Pt₃S₄Tl₂ [C2/m]
functional: r²SCAN+rVV10
compression modulus: 44 GPa

CaCo₂Ge₂ [I4/mmm]
functional: PBE
magnetic moment per atom: 0.00 μB/atom